Simulation summary

monoclinic hafnium oxide in #14, $\mathrm{N_{O}}$-$\mathrm{Si_{Hf}}$ complex
functional: hybrid DFT (HSE06)
remark: some electrons of N_O–Si_Hf(-3) may be the host's own; some electrons of Si_Hf(-2) may be the host's own
binding energy E$_b$ (positive = bound) for n-type limit, E$_F$ = E$_c$: -0.71 eV